DFT results

SCAN gives PbSnTeS (#47) (remark: doubtful: it includes the strain energy of another functional's geometry) an energy of mixing from PbSnS2 and PbSnTe2 in the P4/mmm structure of 78.50 meV/atom.
PBEsol predicts that Pb2Sn2TeS3 (P4/mmm) (remark: doubtful: the cell and its end members may not have kept one structure) has an energy of mixing from PbSnS2 and PbSnTe2 in the P4/mmm structure of 81.17 meV/atom.